Calculations on As substituting for O (As(O)) in GaInZnO4 (R3m, No. 160) (ordered model, (1 Ga + 3 Zn)-coordinated O site, charge -1) with DFT-r2SCAN yield an As displacement from the ideal lattice site of 0.25 Å.
With r²SCAN+rVV10 with HSE06 band edges + a hydrogenic model with r²SCAN's band mass, we obtain for Na substituting for Ge (Na(Ge)) in Ge4Se3S (P-1, No. 2) (an ordered alloy, on the 2i site with 1 S + 2 Se neighbours at a mean 2.53 Å) (remark: this method missed its lab check) a charge-state transition level (0/-1) referenced to the VBM of 0.04 eV and a charge-state transition level (0/-1) under the CBM of 1.41 eV.
Calculations on Li substituting for Mg paired with Na substituting for Mg (Li(Mg)–Na(Mg)) in rock-salt MgO (charge -1, spin 1/2, about Cs symmetry, nucleus: O with 4 Mg at 2.03 to 2.16 Å and 1 Na at 2.26 Å, with the most spin) with DD-PBE0 on HSE06 geometries (remark: HSE06, which gave the structure, may spread the hole too far) yield an isotropic ¹⁷O HFCC of -41.3 MHz, a ¹⁷O dipolar hyperfine coupling T (A∥ = a_iso + 2T) of -119 MHz, an oxygen-17 quadrupole coupling constant (QCC) of -15.5 MHz and a N↑ − N↓ in the atom's Voronoi cell of 0.787 electrons.
With DD-PBE0 on HSE06 geometries, we obtain for Al substituting for Ga paired with Zn substituting for Ga (Al(Ga)–Zn(Ga)) in β-Ga2O3 (charge +1, spin 1, on the Ga site with 4 O at a mean 1.84 Å and the Ga site with 6 O at a mean 2.00 Å, about C1 symmetry, nucleus: O with 1 Ga at 1.92 Å, 1 Al at 1.97 Å and 1 Zn at 2.02 Å, with the most spin) an isotropic ¹⁷O HFCC of -33.7 MHz, a ¹⁷O dipolar hyperfine coupling T (A∥ = a_iso + 2T) of -57.2 MHz, an oxygen-17 quadrupole coupling constant (QCC) of -10.3 MHz and a N↑ − N↓ in the atom's Voronoi cell of 0.731 electrons.
Calculations on SiH3 adsorbed on H-terminated Si(111), with one H on each top Si atom (coverage 0.87 per nm², intact) with rev-vdW-DF2//r²SCAN+rVV10 (remark: not checked against measurements; at best metastable, as a reacted form is lower in r2SCAN+rVV10) yield an adsorption energy (negative if bound) of -0.23 eV.
With HISS, we obtain for Sn substituting for Ga paired with an interstitial H atom (Sn(Ga)–H(i)) in hexagonal GaN (net spin 0 μB at charge +2 and 1 μB at charge +1, in a metastable form at charge +2) (remark: one charge is never the lowest (negative U); the pair isn't bound at some charges; one vibration describes it poorly; from an extrapolated curve; such barriers missed their lab check, and real ones can be far lower) a classical electron-capture energy barrier from the crossing of the configuration-coordinate curves, initial charge +2 of 0.15 eV, an electron capture barrier from Marcus theory (initial charge state +2) of 0.03 eV and a Marcus activation energy for hole capture by the defect in charge state +1 of 0.18 eV.
Calculations on a C atom (in C6H18N3Ti; bonded to 3 H and N; one of 6 alike) of the adsorbed product of the step Ti(NMe2)4 → Ti(NMe2)3* + NMe2* on bare Pd(111) (coverage 0.95 per nm²) with r²SCAN ΔSCF on r²SCAN+rVV10 geometries (remark: not checked against measurements; the product may have lower forms) yield a core-level C 1s binding-energy shift (relative to C bonded to 3 H and N in gaseous Ti(NMe2)4, a mean over 8 such atoms, after adding the adsorbate-free surface's work function) of -0.26 eV, an initial-state part of the C 1s shift (relative to C bonded to 3 H and N in gaseous Ti(NMe2)4, a mean over 8 such atoms, after adding the adsorbate-free surface's work function) of 1.90 eV and a final-state (screening) part of the C 1s shift (relative to C bonded to 3 H and N in gaseous Ti(NMe2)4, a mean over 8 such atoms, after adding the adsorbate-free surface's work function) of -2.16 eV.
Calculations on Li substituting for vanadium (Li(V)) in AlV2C (P6_3/mmc, No. 194) with DFT-r2SCAN (remark: not checked against measurements) yield a defect formation energy of dissolved Li, chemical potentials fixed by bulk Li and bulk V of 1.91 eV.